Simulation summary

amorphous Ta2O5, reaction Ta-O + H2O → Ta-OH + H-O of one molecule with one Ta-O bond, at one 2.06 Å bond picked for a low transition state, with the attacked Ta bonded to 5 O, and the leaving O to 2 Ta at an angle of 139° to the bond, with the molecule beside it, before it reacts by r2SCAN+rVV10 (remark: a learned potential made the glass; other bonds change too) => Ta–O distance (attacked atom to leaving atom) 2.08 Å, Ta–O distance (attacked atom to the molecule's O) 2.87 Å, distance between the attacking molecule's oxygen and the transferring hydrogen 0.98 Å, O(leaving)–H(transferred) distance 2.25 Å